{"compound": "Sc4As3Se", "space_group": "Cmmm", "method": "r²SCAN", "ρ(300 K) for 8 nm × 8 nm wire from r2SCAN [μΩ·cm]": 32.3}